Computed values

Task: estimate the DD-RSH-CAM result for Gd on Ti's site in Pb2ZrTiO6 (space group R3m) (remark: this charge state isn't settled).
Answer: distance between Gd and its nearest neighbor O in the +1 charge state 2.14 angstrom, Δr(Gd) from the lattice site, q = +1 0.17 angstrom, distance between Gd and its nearest neighbor O in the 0 charge state 2.18 angstrom, Δr(Gd) from the lattice site, q = 0 0.12 angstrom, distance between Gd and its nearest neighbor O in the -1 charge state 2.17 angstrom and Δr(Gd) from the lattice site, q = -1 0.02 angstrom